Formula, Space group, Method, Shear modulus [GPa], Young's modulus E [GPa], Negative ratio of transverse to axial strain, Crystal density [g/cm3], Modulus of hydrostatic compression [GPa], Universal anisotropy
Sr2AuGa3, Pmm2, DFT (r2SCAN), 28.5, 71.6, 0.26, 6.28, 46.1, 0.76
LaYRh4In2, P-6m2, DFT (r2SCAN), 33.2, 90.5, 0.36, 9.02, 109, 0.10
RhRb2Cs2O4, "C2/m, no. 12", DFT (r2SCAN), 12.5, 33.1, 0.32, 4.85, 28.7, 1.7
NbNi4Cu, F-43m, DFT (r2SCAN), 104, 270, 0.30, 9.18, 223, 0.15
SnZnCuAgTe4, "I-4, no. 82", r2SCAN+rVV10, 19.0, 50.6, 0.33, 6.03, 50.4, 0.83
Pd3CaBa2O6, "Fmmm, no. 69", DFT (r2SCAN), 24.3, 66.6, 0.37, 6.42, 85.9, 1.8
Zn2Au2La, "I4/mmm, no. 139", DFT (r2SCAN), 17.4, 49.0, 0.41, 10.6, 92.7, 1.0
C15 Pt2La, "Fd-3m, no. 227", DFT (r2SCAN), 63.8, 168, 0.32, 14.7, 156, 0.20
AlNiFeMn, "F-43m, no. 216", DFT (r2SCAN), 97.3, 245, 0.26, 6.92, 168, 1.2
Au3Ca4As, "I4/mmm, no. 139", DFT (r2SCAN), 26.3, 68.1, 0.30, 7.31, 55.6, 0.13
La2Co3RuAs4, P-4m2, DFT (r2SCAN), 72.9, 185, 0.27, 8.36, 133, 0.13
ordered Ta0.875Nb0.125, "I4/mmm, no. 139", DFT (r2SCAN), 63.0, 171, 0.36, 15.6, 200, 0.05